Simulation summary

derived from AMSET without the carriers' screening of phonons (r2SCAN's bands fitted to HSE06's, with spin-orbit coupling), and from the phonons' Boltzmann equation (r2SCAN) run on alpha-Al2O3 [R-3c] finished: maximum p-type thermoelectric figure of merit at 600 K (κL scaled from 300 K) = 0.0224
derived from AMSET without the carriers' screening of phonons (r2SCAN's bands fitted to HSE06's, with spin-orbit coupling), and from the phonons' Boltzmann equation (r2SCAN+rVV10) run on Sr2Ca2Sb2O [I4/mmm] finished: maximum p-type thermoelectric figure of merit at 600 K (κL scaled from 300 K) = 0.161
derived from AMSET without the carriers' screening of phonons (r2SCAN's bands fitted to HSE06's, with spin-orbit coupling), and from the phonons' Boltzmann equation (r2SCAN+rVV10) run on Sr4SnN4 (strontium tin nitride) [P-1, no. 2] finished: maximum p-type thermoelectric figure of merit at 600 K (κL scaled from 300 K) = 0.102
derived from AMSET without the carriers' screening of phonons (r2SCAN's bands fitted to HSE06's, with spin-orbit coupling), and from the phonons' Boltzmann equation (r2SCAN) run on intermetallic ScVNi2Sn2 [R3m, no. 160] finished: maximum p-type thermoelectric figure of merit at 600 K (κL scaled from 300 K) = 0.555
derived from AMSET without the carriers' screening of phonons (r2SCAN's bands fitted to HSE06's, with spin-orbit coupling), and from the phonons' Boltzmann equation (r2SCAN+rVV10) run on RbK2Ag3P2 (rubidium potassium silver phosphide) [R-3m, no. 166] finished: maximum p-type thermoelectric figure of merit at 600 K (κL scaled from 300 K) = 0.467
derived from AMSET without the carriers' screening of phonons (r2SCAN's bands fitted to HSE06's, with spin-orbit coupling), and from the phonons' Boltzmann equation (r2SCAN) run on BeAl2S4 [I-4], temperature: 600, bands: hse06, carriers: holes, doping: 19 finished: maximum p-type thermoelectric figure of merit at 600 K (κL scaled from 300 K) = 0.060
derived from AMSET without the carriers' screening of phonons (r2SCAN's bands fitted to HSE06's, with spin-orbit coupling), and from the phonons' Boltzmann equation (r2SCAN) run on chalcopyrite CdGeP2 [I-42d, no. 122] finished: maximum p-type thermoelectric figure of merit at 600 K (κL scaled from 300 K) = 0.221
derived from AMSET without the carriers' screening of phonons (r2SCAN's bands fitted to HSE06's, with spin-orbit coupling), and from the phonons' Boltzmann equation (r2SCAN+rVV10) run on Cu2In2Te3S [C2, no. 5] finished: maximum p-type thermoelectric figure of merit at 600 K (κL scaled from 300 K) = 0.381